Simulation summary

Formula & System & Theory & Remark & log₁₀(k1/s⁻¹), forward step, per site with θ = 1 for each adsorbed reactant, T = 200 °C & log₁₀(k1/s⁻¹), forward step, per site with θ = 1 for each adsorbed reactant, T = 300 °C & log₁₀(k1/s⁻¹), forward step, per site with θ = 1 for each adsorbed reactant, T = 400 °C \\
\hline
the reaction SiCH3* + H* → CH4* + Si* on Si-terminated tetragonal MoSi2(112) precovered with 14.5 O per nm² & 1.24 nm² cell & harmonic transition-state theory on rev-vdW-DF2 & this method missed its lab check on clean surfaces' barriers; the surface itself rearranges; the layer rearranges into a higher form than its reference, and a lower one may exist; the layer has a lower arrangement that the search missed; may include a further rebuilding of the surface; a lower minimum lies just before the saddle & -5.4 & -2.1 & 0.3 \\